First-principles data

| Crystal | System | Theory | Remark | Result |
|---|---|---|---|---|
| P at the Σ3 (112)[1-10] symmetric tilt grain boundary in fcc Cu | one solute atom per 0.63 nm² | r2SCAN meta-GGA | this method missed its lab check | lowest segregation energy, referenced to a substitutional site in bulk Cu (negative values favour segregation) -0.35 eV |
| S dopant at the coincidence-site-lattice interface between Cu(111) and two stacked graphene sheets | most stable interstitial site, one solute atom per 0.66 nm², matched at 12:13 surface cells, rotated by 16.1°, graphene strained by -1.5% and -1.5% | r2SCAN+rVV10 | not checked against measurements; an idealized interface, with no sites tried inside the graphene | segregation energy relative to a substitutional site in bulk Cu (negative = favorable segregation) -0.69 eV |
| Cl at the coincidence interface of Cu(111) with bcc Ta(110) | one solute atom per 0.78 nm², matched at 14:10 surface cells, rotated by 10.2°, Ta strained by 3.1% and -2.7% | RPBE | not checked against measurements; an idealized interface, with no sites tried inside the Ta | lowest segregation energy, referenced to a substitutional site in bulk Cu (negative values favour segregation) -1.00 eV |
| zinc at the coincidence-lattice interface of copper (111) with the titanium-terminated (111) face of TiN | one solute atom per 0.66 nm², matched at 4:3 surface cells, rotated by 30°, TiN strained by -2.4% and -2.4% | RPBE | not checked against measurements; an idealized interface, with no sites tried inside the TiN | lowest segregation energy, referenced to a substitutional site in bulk Cu (negative values favour segregation) -0.07 eV |
| Cr segregant at the O-terminated Cu(111)/α-Al<sub>2</sub>O<sub>3</sub>(0001) coincidence interface | most stable interstitial site, one solute atom per 0.72 nm², matched at 13:4 surface cells, rotated by 13.9°, Al2O3 strained by -4.2% and -4.2% | r2SCAN meta-GGA | not checked against measurements; an idealized interface, with no sites tried inside the Al2O3; the host has moments that may be an artifact; the boundary rebuilt around the solute | segregation energy relative to a substitutional site in bulk Cu (negative = favorable segregation) -3.97 eV |
| interfacial Ni in the Cu(111)/N-TaN(0001) coincidence interface (N-terminated TaN, WC structure type) | one solute atom per 0.66 nm², matched at 4:3 surface cells, rotated by 30°, TaN strained by -0.6% and -0.6% | GGA-PBEsol | not checked against measurements; an idealized interface, with no sites tried inside the TaN | lowest segregation energy, referenced to a substitutional site in bulk Cu (negative values favour segregation) -0.16 eV |